Simulation summary

GGA-PBE gives NiTaB (P-62m) an energy of formation of -0.57 eV/atom.
r²SCAN predicts that Mn2Pd2SbTe (P-4m2) has an energy of formation of -0.48 eV/atom.
r2SCAN+U predicts that LaInB2O6 (R-3) has a net moment of 0.00 μB/atom.
r²SCAN predicts that Ir3MgSr2 (P6_3/mmc) has a volume of 19.9 Å³/atom.
r2SCAN+rVV10 gives RbAl(CO3)2 (R-3m) a density of 3.33 g/cm³, an energy above competing phases of 24 meV/atom and a cohesive energy of 5.81 eV/atom.
GGA-PBE predicts that UPtTe (Imm2) has a volume of 23.3 Å³/atom.
HSE predicts that ThRa2O4 (P2_1/c) has an energy of formation of -3.07 eV/atom.
r²SCAN predicts that HfCu3Cs2F12 (R-3m) has a calculated band gap of 1.29 eV.
r²SCAN predicts that ZnMg2P2 (Cmc2_1) has an energy of formation of -0.60 eV/atom.
r2SCAN+rVV10 predicts that NaErTe2 (R-3m) has a density of 6.06 g/cm³ and an energy above competing phases of -109 meV/atom.
r2SCAN+U predicts that quadruple perovskite Fe4Cu3TmO12 (remark: 4f levels left out) has a calculated least direct gap of 0.94 eV.
r²SCAN predicts that RuLaBa2O6 (C2/m) has a density of 6.47 g/cm³, an energy above competing phases of -31 meV/atom and a cohesive energy of 5.79 eV/atom.